Ru [No. 194], cleavage through a sheet of Hf on Ru sites in the (0001) plane, Hf coverage 3.95 atoms nm⁻² or 1 per 4 primitive 1×1 cells, no net cell charge, cleavage through a 2.13 Å interlayer gap; r2SCAN+rVV10 on r2SCAN geometries (remark: the same calculation in r2SCAN missed its lab check); change in relaxed work of separation per Hf atom (bulk-to-surface segregation energy, negative if embrittling): -0.71 eV; relative change in relaxed cleavage energy compared with the pristine crystal: -6.9 %